Calculated properties

crystal  space group  theory  computed VBM–CBM gap [eV]
monoclinic C4H7BrINS2  #9  HSE06+D3(BJ)  3.5